Calculated properties

Task: estimate the PBEsol result for orthorhombic NiRu5W2 [Amm2] (-2% biaxial strain in the (001) plane).
Answer: volume 13.2 Å3/atom

Task: estimate the PBEsol result for tetragonal ZnIr4Co [P4/mmm].
Answer: net magnetic moment μ 0.21 μ_B/atom

Task: estimate the r²SCAN+rVV10 result for monoclinic C5FeO5 [C2/c] (+2% biaxial strain in the (001) plane, other dimensions held) (remark: doubtful).
Answer: hole effective mass mh* harmonically averaged over directions 6.604 m₀

Q: What does optB86b-vdW give for trigonal ReSnS4 [P3m1]?
A: The volume is 20.3 Å3/atom.

Q: What does BLYP+D3 give for monoclinic ordered Cd0.8Hg0.2Te0.4Se0.6 [Cm] (+3% biaxial strain in the (100) plane) (remark: doubtful: the gap is so narrow that the bands may be crossed or inverted)?
A: The theoretical Eg (direct) is 0.086 eV.

Task: estimate the r²SCAN result for orthorhombic Hf2AlLiO6 [Pmm2].
Answer: mass per unit volume 6.461 g/cc, avg. NN distance rNN 1.959 angstrom, lattice constant a 3.417 angstrom, b-axis lattice constant 9.183 angstrom, lattice parameter c 3.987 angstrom and average of the 4 shortest interatomic distances from the Hf site 2.009 angstrom

Q: What does r²SCAN give for monoclinic AuCo3Hf4 [Pm] (on the lattice of Hf4Pt3Au)?
A: The DOS near EF (about ±0.2 eV) is 0.802 states/eV per atom.

Task: estimate the DD-r²SCANH result for monoclinic ordered Hf0.5Zr0.25Ti0.25O2 [C2/m] (+1% biaxial strain in the (001) plane).
Answer: theoretical Eg (direct) 4.564 eV

Q: What does rVV10+SOC give for CsOsBr6 [R-3m] (at 4 GPa) (remark: doubtful: a missing or small moment may come from starting with too little spin, or none)?
A: The largest on-site spin moment is 0.953 Bohr magnetons.

Task: estimate the MACE-MPA-0 (machine-learned potential) result for Sr2SnMg2Se5 [I4mm] (remark: without LO-TO splitting).
Answer: ω_max(Γ) 253 cm⁻¹

Task: estimate the MACE-MPA-0+D3(BJ) (machine-learned potential) result for trigonal elemental sulfur [P3_221] (+3% biaxial strain in the (11-20) plane).
Answer: strain-induced change in total energy 6.870 meV/atom and mean in-plane stress (negative in compression) 1.360 GPa

Task: estimate the PET-OMat-S (machine-learned potential) result for Pd2Zn [Pnma].
Answer: volume 14.8 Å3/atom

Q: What does AM05 give for γ-SnCu3 [Fm-3m] (at 4 GPa)?
A: The DOS near EF (about ±0.2 eV) is 0.204 states/eV per atom and the average Fermi velocity is 12.64 10⁵ m/s.

Task: estimate the BEEF-vdW result for tetragonal Fe4Ge [I4/m] (spins parallel).
Answer: theoretical energy band gap 0.00 eV

Q: What does PBEsol give for hexagonal AuMgB4 [P6/mmm]?
A: The DOS near EF (about ±0.2 eV) is 0.299 states/eV per atom.

Task: estimate the r²SCAN result for monoclinic Ag3NiAl2 [C2/m].
Answer: mass per unit volume 7.815 g/cc, avg. NN distance rNN 2.602 angstrom, lattice constant a 9.560 angstrom, b-axis lattice constant 2.997 angstrom, lattice parameter c 6.873 angstrom and angle β between the conventional lattice vectors a and c 109.7 °

Task: estimate the HSE06 result for BeCu3Te4 [P-43m].
Answer: lowest Γ-point phonon frequency excluding acoustic modes (imaginary reported as negative) 63.29 cm⁻¹

Q: What does LDA (VWN) give for cubic PbSn3Cu2 [Pn-3m] (remark: doubtful)?
A: The DOS near EF (about ±0.4 eV) is 0.541 states/eV per atom.

Q: What does PBEsol give for orthorhombic IrAsTe [Pca2_1]?
A: The k at 193 nm is 2.484.

Q: What does r²SCAN give for tetragonal InNi4Ce2Si3 [P-4m2]?
A: The theoretical energy band gap is 0.00 eV.

Task: estimate the HSE06 result for NiIr2Se4 [C2/m] (-1.6% uniaxial strain along [001]).
Answer: theoretical energy band gap 0.00 eV

Q: What does HSE06 give for Hf3TaAu8 [Immm]?
A: The theoretical energy band gap is 0.00 eV.

Task: estimate the optPBE-vdW result for orthorhombic ScSCl [Pmmn].
Answer: GH 20.54 GPa, Young's modulus (Voigt–Reuss–Hill average) 50.23 GPa and νH 0.223

Task: estimate the WC result for Nb2MoO8 [Cmm2] (+1% biaxial strain in the (001) plane).
Answer: theoretical Eg (direct) 1.479 eV

Task: estimate the LDA result for tetragonal Ni5CoPt4 [P4/mmm].
Answer: orbital magnetic moment μL of the most magnetic species 0.076 Bohr magnetons, νH 0.324, polycrystalline longitudinal sound velocity 5.078 km s⁻¹, transverse acoustic velocity vT in polycrystalline form 2.590 km s⁻¹ and θD^el 376.8 K

Task: estimate the revPBE0 result for triclinic C5H5N3O [P-1] (at 2 GPa).
Answer: theoretical Eg (direct) 4.503 eV

Q: What does LDA give for monoclinic molybdenum(IV) bromide [C2/m] (+1.6% uniaxial strain along [001], other dimensions held)?
A: The largest on-site spin moment is 0.000 Bohr magnetons.

Task: estimate the MACE-MPA-0 (machine-learned potential) result for tetragonal Al5Co4Ti [P4/mmm] (remark: without LO-TO splitting).
Answer: ω_max(Γ) 377 cm⁻¹

Q: What does r²SCAN give for tetragonal Al5Ni2PtCo2 [P4mm] (P4mm order with 27% unlike pairs)?
A: The volume is 12.1 Å3/atom.

Q: What does MS1 give for tetragonal SnCo6Cr [P4/mmm] (remark: doubtful)?
A: The formation energy from the elements is 0.00 eV atom⁻¹.

Q: What does r²SCAN give for NaLiB2C2 [P-6m2] (+3% uniaxial strain along [0001])?
A: The volume is 8.8 Å3/atom.

Q: What does B1WC give for rhombohedral BaB2PbO6 [R-3]?
A: The theoretical Eg (direct) is 4.209 eV.